Computed values

r²SCAN run on low-density a-InGaZnO4 (ρ = 5.53 g/cm³), O atom (bonded to 3 In; 2.94 Å from the defect) at an O vacancy holding one H (charge -1; as H on metal; the missing O was bonded to 3 In and 1 Ga; nearest metals Zn at 1.4 Å, In at 1.8 Å, In at 2.3 Å, Ga at 3.0 Å and Ga at 3.5 Å) (remark: not checked against measurements; a learned potential made the glass; metals trap two of the electrons, and in HSE06 such forms are almost never as stable as charge +1; includes a lasting rearrangement of the glass; without the cell's charged background, about 0.2 eV higher per unit of positive charge; with the core hole its sign may differ) finished: initial-state ΔBE(O 1s) vs. the O mean in the defect-free film = -0.53 eV, initial-state oxygen 1s core-electron binding energy minus that of the same atom without the defect = -0.13 eV